Computed values

amorphous InGaZnO4 with 6.9 OH per nm², surface Zn atom (bonded to 4 O; 1.8 Å below the surface's top heavy atom; one of 2 alike) / r²SCAN ΔSCF on r²SCAN+rVV10 geometries (remark: its lab check passed, but had no case like this; one small patch, and a learned potential made the glass; the surface is metastable, as it has a lower form) / E_B(Zn 2p3/2) − E_B(substrate Zn 2p3/2) 0.40 eV / initial-state part of BE(Zn 2p3/2) − BE(substrate Zn 2p3/2) 0.12 eV / final-state contribution to the Zn 2p3/2 core-level shift relative to the substrate peak 0.28 eV